transition-state theory on r2SCAN+rVV10 (no better than guessing on published processes) run on bare Cu(111) as against amorphous HfO2 with 6.7 × 10¹⁴ OH/cm², initial uptake of HfI4 after the inhibitor pyridine (100 Pa; a full layer wherever it stays), P_prec = 10 Pa (remark: this method missed its lab check on sticking probabilities; first steps on ideal surfaces, not a film's selectivity; one patch of a glass that a learned potential made; the limits are for a further step that takes 1 s or no time; this approach missed its lab check on selectivity; uptake on Cu(111) is rough; uptake on HfO2 may be too high) finished: lower bound on the uptake rate on Cu(111) relative to that on HfO2 at 150 °C, as log10 = -19.1, lower bound on the uptake rate on Cu(111) relative to that on HfO2 at 250 °C, as log10 = -18.7, upper bound for the uptake rate on Cu(111) relative to that on HfO2, as log10, at 150 °C = -9.5, upper bound for the uptake rate on Cu(111) relative to that on HfO2, as log10, at 250 °C = -8.7